formula, symmetry, method, Bader volume averaged over La sites [Å³], Bader volume averaged over Zn sites [Å³], Bader volume averaged over Al sites [Å³]
Al₃La₂Zn, P6₃/mmc, r²SCAN, 23.6, 21.5, 21.2